Simulation summary

- CdZn3Se2Te2 [Pmm2]: optB88-vdW E_form -0.49 eV per atom
- orthorhombic Na3TaSe3Te [Cmc2_1, no. 36]: LDA (remark: doubtful: it includes the strain energy of another functional's geometry) E_form -0.88 eV per atom
- rhombohedral HfTi3WC5 [R3m, no. 160]: r²SCAN E_form -0.85 eV per atom